Computed values

At the r²SCAN level, a H interstitial defect (Hᵢ) in sphalerite (ZnS) (charge +1, C3v symmetry, local vibrational mode: the 3rd highest of 4 found about its light atoms, 2-fold degenerate, in a phonon gap) (remark: its lab check passed, but had no case like this; less sure, as it changed much with one k-point) shows an isotope shift of the harmonic wavenumber (D in place of the defect's H) of -13.8 cm-1 and a harmonic H/D wavenumber ratio (D in place of the defect's H) of 1.059.
According to r2SCAN+rVV10, 2H-stacked WS₂ (P63/mmc) in which osmium substitutes for 4.17% of the tungsten atoms (impurity density 7.7×10²⁰ cm⁻³) (bulk layered crystal, periodic array of neutral dopants, at the undoped r2SCAN+rVV10 lattice, second-lowest competing form, site symmetry m) (remark: not checked against measurements) has an energy relative to the preferred form with site symmetry mm2 of 0.50 eV, a mean nearest-neighbor distance of Os of 2.468 Å, a shortest nearest-neighbor distance of Os of 2.318 Å, a longest nearest-neighbor distance of Os of 3.072 Å and a displacement of Os from the lattice site of 0.28 Å.
At the r2SCAN on HSE06 geometries level, a complex of a Ca dopant on a Ga site and a Cl dopant on an O site (CaGa–ClO) in β-Ga₂O₃ (charge +2, spin 1, on the Ga site with 4 O at a mean 1.84 Å and the O site with 3 Ga at a mean 1.91 Å, about C1 symmetry, nucleus: Ga with 6 O at 1.90 to 2.20 Å, 2.0 Å from the atom with the most spin) shows a quadrupole coupling eQVzz/h of ⁶⁹Ga of 18.3 MHz and a net spin on the atom (in its Voronoi cell) of -0.007 electrons.
According to r2SCAN-D4//rev-vdW-DF2, solid Os(cod)(C7H7F) (C7H7F has SMILES Cc1ccc(F)cc1) (molecular crystal, space group P21/c, 4 formula units per primitive cell, hypothetical packing copied from the Ru analogue, an ordered model of a disordered crystal) (remark: the same calculation in rev-vdW-DF2 missed its lab check on differences between like compounds; melting and decomposition are ignored; this method overstates metal-organics' vapor pressures, on average over tenfold) has a log10 of the vapor pressure in Pa (25 °C) of -1.0, a log10 of the vapor pressure in Pa (75 °C) of 1.5, a log10 of the vapor pressure in Pa (125 °C) of 3.3, a log10 of the vapor pressure in Pa (175 °C) of 4.8 and a sublimation temperature at a vapor pressure of 1 Torr of 364 K.
According to RPBE, a complex of an O dopant on a N site and a missing B atom (ON–VB) in hexagonal BN (at the measured lattice, charge -1, C2v symmetry) has a mean distance from O to 2 B neighbours (for the defect's O) of 1.375 Å.
According to PBEsol, random substitution of copper by nickel in Cu (Fm3̄m, #225) (25.0 per 100 lattice sites) has a shortest distance from Ni to the nearest Ni of 2.42 Å, a shortest distance from Ni to the nearest Cu of 2.44 Å and a shortest distance from Cu to the nearest Cu of 2.46 Å.
According to r2SCAN+rVV10 + harmonic transition-state theory on rescaled r2SCAN geometries and vibrations, Br diffusing interstitially in TaN (P6̄2m, #189) (at rest Br takes a site of N and pushes that atom out, in the fastest direction, along [001], under 1 bar of Br2, as if the solution stayed dilute and no compound formed) (remark: not checked against measurements; the small cell strains the interstitial, raising its energy; the small cell strains the saddle, raising its energy; one saddle of the network is mostly a move of host atoms, with an assumed prefactor; a lower path may have been missed) has a log10 of the permeability in atoms/(m s) (100 °C) of -154.4, a log10 of the permeability in atoms/(m s) (400 °C) of -77.8 and a log10 of the permeability in atoms/(m s) (800 °C) of -42.3.
At the optB88-vdW on rev-vdW-DF2 geometries level, an ordered monolayer of the carboxylic acid C7HF5O2 (R-COOH → RCOO* + H*, R = pentafluorophenyl, H* on a surface anion) on bare (001) surface of the monoclinic polymorph of HfO₂ (2.53 molecules per nm², 2 per cell) (remark: not checked against measurements; the surface may rebuild to a lower form; includes a rearrangement of the surface) shows a reaction energy per molecule (from the uncoated surface and the gas, negative if favourable) of -3.29 eV.